Compound & Space group & Case & Functional & Remark & Result \\
\hline
beta-Ga$_{2}$O$_{3}$ & - & Mg$_{\mathrm{Ga}}$-Hf$_{\mathrm{Ga}}$ complex, charge 0, on the Ga site with 6 O at 1.94 to 2.07 Å, atom: Mg with 6 O at 1.99 to 2.19 Å, part of the defect & PBEsol ΔSCF on r2SCAN geometries & such values missed their lab check, which had only other elements; the frozen core may make Mg's shifts 10 to 20% too large & Mg 2p binding energy minus that of magnesium substituting for gallium in charge state -1 0.53 eV \\
zinc-blende GaAs & - & Mg$_{\mathrm{Ga}}$-As$_{\mathrm{Ga}}$ complex, charge +1, atom: Mg with 4 As at 2.52 to 2.59 Å, part of the defect & HSE06 ΔSCF on r2SCAN geometries & such values missed their lab check, which had only other elements; one k-point can split like atoms by about 0.3 eV; the frozen core may make Mg's shifts 10 to 20% too large & Mg 2p binding energy minus that of magnesium substituting for gallium in charge state -1 0.55 eV \\
cubic MgO & Fm-3m & V$_{\mathrm{O}}$-Sc$_{\mathrm{Mg}}$ complex, charge +1, atom: Mg with 5 O at 2.06 to 2.14 Å, 2.1 Å from the defect & PBEsol ΔSCF on r2SCAN geometries & such values missed their lab check, which had only other elements; the frozen core may make Mg's shifts 10 to 20% too large & ΔBE(Mg 2p) vs. defect-free bulk 0.08 eV \\
cuprite Cu$_{2}$O & - & V$_{\mathrm{Cu}}$-Mg$_{\mathrm{Cu}}$ complex, charge 0, atom: Mg with 4 O at 1.99 to 2.00 Å, part of the defect & r2SCAN ΔSCF & such values missed their lab check, which had only other elements; the frozen core may make Mg's shifts 10 to 20% too large & Mg 2p binding energy minus that of magnesium substituting for copper in charge state +1 -0.84 eV; initial-state Mg 2p binding-energy shift with respect to the Mg_Cu defect with charge +1 -0.86 eV; core-hole screening contribution to the Mg 2p binding-energy shift with respect to substitutional Mg_Cu with charge +1 0.02 eV \\